Calculations on the reaction Bi (adatom) + Sb (top layer) → Bi (top layer) + Sb (adatom) (incorporation of an adatom) on clean Si(001)-2×1, with its top layer of Sb (2.36 nm² cell) with r²SCAN+rVV10 (remark: includes a rearrangement of the surface) yield a bond length averaged over the top-layer Bi atom's bonds to the host lattice of 2.80 Å.